DFT results

Task: estimate the r2SCAN result for AlO3Y [P21/m, #11].
Answer: average of the 7 shortest interatomic distances from the Al site 2.177 Å